Crystal & System & Functional & Remark & Result \\
\hline
gaseous MoCl3(NEt2) & name: trichloro(diethylamido)molybdenum & G0W0@ωB97X-D3(BJ)//ωB97X-D3(BJ) & not checked against measurements & BE of occupied level 19 (levels counted from the highest, degeneracies grouped) 16.7 eV; BE of occupied level 20 (levels counted from the highest, degeneracies grouped) 17.1 eV; BE of occupied level 21 (levels counted from the highest, degeneracies grouped) 20.1 eV; BE of occupied level 22 (levels counted from the highest, degeneracies grouped) 21.4 eV; BE of occupied level 23 (levels counted from the highest, degeneracies grouped) 23.7 eV; BE of occupied level 24 (levels counted from the highest, degeneracies grouped) 24.0 eV \\
gaseous TaCl4(NiPr2) & name: tetrachloro(diisopropylamido)tantalum & G0W0@ωB97X-D3(BJ)//ωB97X-D3(BJ) & not checked against measurements & BE of occupied level 19 (levels counted from the highest, degeneracies grouped) 15.3 eV; BE of occupied level 20 (levels counted from the highest, degeneracies grouped) 15.6 eV; BE of occupied level 21 (levels counted from the highest, degeneracies grouped) 16.5 eV; BE of occupied level 22 (levels counted from the highest, degeneracies grouped) 17.4 eV; BE of occupied level 23 (levels counted from the highest, degeneracies grouped) 19.0 eV; BE of occupied level 24 (levels counted from the highest, degeneracies grouped) 20.7 eV \\
gaseous AsCl2(NiPr2) & name: dichloro(diisopropylamino)arsine & G0W0@ωB97X-D3(BJ)//ωB97X-D3(BJ) & - & BE of occupied level 19 (levels counted from the highest, degeneracies grouped) 17.8 eV; BE of occupied level 20 (levels counted from the highest, degeneracies grouped) 20.0 eV \\
gaseous MoO(acac) & name: (acetylacetonato)oxomolybdenum & G0W0@ωB97X-D3(BJ)//ωB97X-D3(BJ) & not checked against measurements; a ground state's spin is unsure & BE of occupied level 19 (levels counted from the highest, degeneracies grouped) 17.2 eV; BE of occupied level 20 (levels counted from the highest, degeneracies grouped) 18.3 eV; BE of occupied level 21 (levels counted from the highest, degeneracies grouped) 19.8 eV; BE of occupied level 22 (levels counted from the highest, degeneracies grouped) 23.0 eV; BE of occupied level 23 (levels counted from the highest, degeneracies grouped) 24.2 eV; BE of occupied level 24 (levels counted from the highest, degeneracies grouped) 25.0 eV \\
gaseous AsOI2 & name: diiodooxoarsenic & G0W0@ωB97X-D3(BJ)//ωB97X-D3(BJ) & not checked against measurements & BE of occupied level 19 (levels counted from the highest, degeneracies grouped) 29.2 eV; BE of occupied level 20 (levels counted from the highest, degeneracies grouped) 30.1 eV \\
gaseous NbF5(PMe3) & name: pentafluoro(trimethylphosphine)niobium & G0W0@ωB97X-D3(BJ)//ωB97X-D3(BJ) & not checked against measurements & BE of occupied level 19 (levels counted from the highest, degeneracies grouped) 35.1 eV; BE of occupied level 20 (levels counted from the highest, degeneracies grouped) 35.9 eV \\
gaseous V(iPr)Cl3 & name: trichloro(isopropyl)vanadium & G0W0@ωB97X-D3(BJ)//ωB97X-D3(BJ) & not checked against measurements & BE of occupied level 19 (levels counted from the highest, degeneracies grouped) 16.2 eV; BE of occupied level 20 (levels counted from the highest, degeneracies grouped) 19.8 eV; BE of occupied level 21 (levels counted from the highest, degeneracies grouped) 23.0 eV; BE of occupied level 22 (levels counted from the highest, degeneracies grouped) 24.5 eV; BE of occupied level 23 (levels counted from the highest, degeneracies grouped) 24.9 eV; BE of occupied level 24 (levels counted from the highest, degeneracies grouped) 24.9 eV \\
gaseous Mo(tBu)Cl5 & name: (tert-butyl)pentachloromolybdenum & G0W0@ωB97X-D3(BJ)//ωB97X-D3(BJ) & not checked against measurements & BE of occupied level 19 (levels counted from the highest, degeneracies grouped) 16.5 eV; BE of occupied level 20 (levels counted from the highest, degeneracies grouped) 18.8 eV; BE of occupied level 21 (levels counted from the highest, degeneracies grouped) 23.1 eV; BE of occupied level 22 (levels counted from the highest, degeneracies grouped) 24.0 eV; BE of occupied level 23 (levels counted from the highest, degeneracies grouped) 24.8 eV; BE of occupied level 24 (levels counted from the highest, degeneracies grouped) 25.4 eV \\
gaseous Sn(dmamp) & name: (1-dimethylamino-2-methyl-2-propoxo)tin & G0W0@ωB97X-D3(BJ)//ωB97X-D3(BJ) & not checked against measurements & BE of occupied level 19 (levels counted from the highest, degeneracies grouped) 17.1 eV; BE of occupied level 20 (levels counted from the highest, degeneracies grouped) 18.1 eV; BE of occupied level 21 (levels counted from the highest, degeneracies grouped) 20.5 eV; BE of occupied level 22 (levels counted from the highest, degeneracies grouped) 22.2 eV; BE of occupied level 23 (levels counted from the highest, degeneracies grouped) 23.0 eV; BE of occupied level 24 (levels counted from the highest, degeneracies grouped) 23.7 eV \\
gaseous Hf(MeCp)2Me & name: methylbis(methylcyclopentadienyl)hafnium & G0W0@ωB97X-D3(BJ)//ωB97X-D3(BJ) & not checked against measurements & BE of occupied level 19 (levels counted from the highest, degeneracies grouped) 23.8 eV; BE of occupied level 20 (levels counted from the highest, degeneracies grouped) 26.8 eV; BE of occupied level 21 (levels counted from the highest, degeneracies grouped) 38.6 eV; BE of occupied level 22 (levels counted from the highest, degeneracies grouped) 39.0 eV \\
gaseous CoF(CO)2 & name: dicarbonylfluorocobalt & G0W0@ωB97X-D3(BJ)//ωB97X-D3(BJ) & not checked against measurements & BE of occupied level 19 (levels counted from the highest, degeneracies grouped) 17.3 eV; BE of occupied level 20 (levels counted from the highest, degeneracies grouped) 20.0 eV; BE of occupied level 21 (levels counted from the highest, degeneracies grouped) 20.2 eV; BE of occupied level 22 (levels counted from the highest, degeneracies grouped) 33.2 eV; BE of occupied level 23 (levels counted from the highest, degeneracies grouped) 36.1 eV \\
gaseous Ru(vtms)(CO)3 & name: tricarbonyl(vinyltrimethylsilane)ruthenium & G0W0@ωB97X-D3(BJ)//ωB97X-D3(BJ) & not checked against measurements & BE of occupied level 19 (levels counted from the highest, degeneracies grouped) 18.9 eV; BE of occupied level 20 (levels counted from the highest, degeneracies grouped) 22.3 eV; BE of occupied level 21 (levels counted from the highest, degeneracies grouped) 23.0 eV; BE of occupied level 22 (levels counted from the highest, degeneracies grouped) 23.7 eV; BE of occupied level 23 (levels counted from the highest, degeneracies grouped) 34.5 eV \\
gaseous TaCl4(OEt) & name: tetrachloro(ethoxo)tantalum & G0W0@ωB97X-D3(BJ)//ωB97X-D3(BJ) & not checked against measurements & BE of occupied level 19 (levels counted from the highest, degeneracies grouped) 24.4 eV; BE of occupied level 20 (levels counted from the highest, degeneracies grouped) 24.7 eV; BE of occupied level 21 (levels counted from the highest, degeneracies grouped) 24.9 eV; BE of occupied level 22 (levels counted from the highest, degeneracies grouped) 25.2 eV; BE of occupied level 23 (levels counted from the highest, degeneracies grouped) 31.7 eV \\
gaseous ScCl2(NiPr2) & name: dichloro(diisopropylamido)scandium & G0W0@ωB97X-D3(BJ)//ωB97X-D3(BJ) & not checked against measurements & BE of occupied level 19 (levels counted from the highest, degeneracies grouped) 23.4 eV; BE of occupied level 20 (levels counted from the highest, degeneracies grouped) 23.5 eV; BE of occupied level 21 (levels counted from the highest, degeneracies grouped) 25.7 eV; BE of occupied level 22 (levels counted from the highest, degeneracies grouped) 27.8 eV; BE of occupied level 23 (levels counted from the highest, degeneracies grouped) 39.2 eV \\
gaseous TaCl4(NEt2) & name: tetrachloro(diethylamido)tantalum & G0W0@ωB97X-D3(BJ)//ωB97X-D3(BJ) & not checked against measurements & BE of occupied level 19 (levels counted from the highest, degeneracies grouped) 23.7 eV; BE of occupied level 20 (levels counted from the highest, degeneracies grouped) 24.2 eV; BE of occupied level 21 (levels counted from the highest, degeneracies grouped) 24.3 eV; BE of occupied level 22 (levels counted from the highest, degeneracies grouped) 24.9 eV; BE of occupied level 23 (levels counted from the highest, degeneracies grouped) 25.0 eV; BE of occupied level 24 (levels counted from the highest, degeneracies grouped) 28.6 eV \\
gaseous GeCl2(NMe2) & name: dichloro(dimethylamido)germanium & G0W0@ωB97X-D3(BJ)//ωB97X-D3(BJ) & not checked against measurements & BE of occupied level 19 (levels counted from the highest, degeneracies grouped) 17.9 eV; BE of occupied level 20 (levels counted from the highest, degeneracies grouped) 21.1 eV; BE of occupied level 21 (levels counted from the highest, degeneracies grouped) 23.6 eV; BE of occupied level 22 (levels counted from the highest, degeneracies grouped) 24.6 eV; BE of occupied level 23 (levels counted from the highest, degeneracies grouped) 25.1 eV; BE of occupied level 24 (levels counted from the highest, degeneracies grouped) 28.4 eV \\